Simulation summary

Crystal; System; Method; Remark; Result
ZrO2 in the tetragonal P42/nmc phase with 6.25% lanthanum and 6.25% niobium substitution on the cation sublattice; clamped to the polar phase's (001) plane at -2% biaxial strain, in its own lowest orientation, one quasi-random Zr28La2Nb2O64 cell; r2SCAN+rVV10; -; "mean Bader charge of La 2.15 e; mean Bader charge of Zr 2.69 e; mean Bader charge of Nb 2.83 e; mean Bader charge of O -1.33 e"
Pca2₁ HfO2 with 6.25% La on cation sites, compensated by vacancies on 1.56% of O sites; (111) film at -3% biaxial strain, one quasi-random Hf30La2O63 cell; r2SCAN+rVV10; -; "mean Bader charge of La 2.14 e; mean Bader charge of Hf 2.72 e; mean Bader charge of O -1.36 e"
Hf0.5Zr0.5O2 + 6.25 at.% La (cation basis), orthorhombic Pbca, antipolar, with 1.56% of O sites empty to balance the dopant charge; clamped to the polar phase's (111) plane at -3% biaxial strain, in its own lowest orientation, one quasi-random Hf15Zr15La2O63 cell; r2SCAN+rVV10; -; "mean Bader charge of La 2.12 e; mean Bader charge of Hf 2.72 e; mean Bader charge of Zr 2.67 e; mean Bader charge of O -1.35 e"
ZrO2:La (6.25 cat%) in the monoclinic P21/c phase with compensating V_O on 1.56% of sites; clamped to the polar phase's (111) plane at +3% biaxial strain, in its own lowest orientation, one quasi-random Zr30La2O63 cell; r2SCAN+rVV10; -; "mean Bader charge of La 2.14 e; mean Bader charge of Zr 2.67 e; mean Bader charge of O -1.34 e"
antipolar orthorhombic (Pbca) ZrO2 with La on 3.12% of the cation sites, Y on 3.12% of the cation sites and compensating vacancies on 1.56% of the O sites; stress-free, one quasi-random Zr30LaYO63 cell; r2SCAN+rVV10; -; "mean Bader charge of La 2.12 e; mean Bader charge of Zr 2.69 e; mean Bader charge of Y 2.25 e; mean Bader charge of O -1.35 e"
tetragonal P42/nmc Hf0.5Zr0.5O2 with La substituting 6.25% of the cation sites and charge-compensating vacancies on 1.56% of the O sites; stress-free, one quasi-random Hf15Zr15La2O63 cell; r2SCAN+rVV10; the tetragonal cell is distorted, and is tetragonal only on average; "mean Bader charge of La 2.15 e; mean Bader charge of Hf 2.73 e; mean Bader charge of Zr 2.69 e; mean Bader charge of O -1.36 e"
HfO2:La (12.5 cat%) in the monoclinic P21/c phase with compensating V_O on 3.12% of sites; clamped to the polar phase's (001) plane at -2% biaxial strain, in its own lowest orientation, one quasi-random Hf28La4O62 cell; r2SCAN+rVV10; -; "mean Bader charge of La 2.14 e; mean Bader charge of Hf 2.70 e; mean Bader charge of O -1.36 e"
HfO2 in the antipolar Pbca structure, dual-substituted on the cation sublattice with 12.5% La and 6.25% W; stress-free, one quasi-random Hf26La4W2O64 cell; r2SCAN+rVV10; -; "mean Bader charge of La 2.15 e; mean Bader charge of Hf 2.72 e; mean Bader charge of W 3.11 e; mean Bader charge of O -1.34 e"
polar orthorhombic (Pca21) ZrO2 with La on 12.5% of the cation sites and compensating vacancies on 3.12% of the O sites, with the dopants filling adjacent cation planes in turn, normal to the polar phase's b axis; stress-free, Zr28La4O62 cell; r2SCAN+rVV10; -; "mean Bader charge of La 2.13 e; mean Bader charge of Zr 2.68 e; mean Bader charge of O -1.35 e"
HfO2 in the centrosymmetric orthorhombic Pbcn structure with lanthanum substituting for 3.12% of the cations and fluorine for 1.56% of the anions; stress-free, one quasi-random Hf31LaO63F cell; r2SCAN+rVV10; -; "mean Bader charge of La 2.19 e; mean Bader charge of Hf 2.74 e; mean Bader charge of O -1.37 e; mean Bader charge of F -0.81 e"
tetragonal (P42/nmc) ZrO2 with La on 12.5% of the cation sites, Ti on 6.25% of the cation sites and compensating vacancies on 3.12% of the O sites; stress-free, one quasi-random Zr26La4Ti2O62 cell; r2SCAN+rVV10; the tetragonal cell is distorted, and is tetragonal only on average; "mean Bader charge of La 2.15 e; mean Bader charge of Zr 2.69 e; mean Bader charge of Ti 2.31 e; mean Bader charge of O -1.34 e"
HfO2 in the tetragonal P42/nmc phase with 6.25% lanthanum and 6.25% tantalum substitution on the cation sublattice; clamped to the polar phase's (001) plane at 0% biaxial strain, in its own lowest orientation, one quasi-random Hf28La2Ta2O64 cell; r2SCAN+rVV10; the tetragonal cell is distorted, and is tetragonal only on average; "mean Bader charge of La 2.15 e; mean Bader charge of Hf 2.73 e; mean Bader charge of Ta 3.02 e; mean Bader charge of O -1.36 e"
P42/nmc HfO2 containing 6.25 cation% La, 6.25 cation% Y and compensating vacancies on 3.12% of O sites; stress-free, one quasi-random Hf28La2Y2O62 cell; r2SCAN+rVV10; the tetragonal cell is distorted, and is tetragonal only on average; "mean Bader charge of La 2.15 e; mean Bader charge of Hf 2.73 e; mean Bader charge of Y 2.26 e; mean Bader charge of O -1.37 e"